First-principles data

KO2Cl (Cmcm), P substituting for O, 6.25% P / r2SCAN / net spin moment of the cell: 1 μB / largest spin moment on one atom: 0.303 μB